Calculated properties

[r2SCAN meta-GGA] Sc₈GaS₄ (I4/m, No. 87): product λ⟨ω²⟩ of EPC constant and mean square phonon frequency in r2SCAN, with any SOC correction = 116 meV², logarithmic average phonon frequency ω_log in r2SCAN, including any spin-orbit correction = 17.5 meV
[linear response in r²SCAN] VMo₅B₄ (P4/m, No. 83): λ_ep (r2SCAN, with any SOC correction) = 0.56
[r2SCAN meta-GGA] Mn3Ni7Ge2 (I4/mmm): theoretical energy band gap = 0.0 eV
[r2SCAN meta-GGA] (120)-oriented Lu₄Ni₂C₅ surface (Pmm2, No. 25), non-spin-polarized: work function φ = 3.3 eV
[HSE06 hybrid DFT] ZrVF6 (Fm-3m): theoretical energy band gap = 3.2 eV
[r2SCAN meta-GGA] (112)-oriented ThRhSi₃ surface (I4mm, No. 107): E_surf = 1.4 J m⁻²
[HSE06 hybrid DFT] AgMgGaSe₃ (Cm, No. 8): theoretical energy band gap = 1.3 eV
[r²SCAN+U] Fe14O15 (P-1): density = 5.65 g cm⁻³, energy above the convex hull of competing phases = 29 meV per atom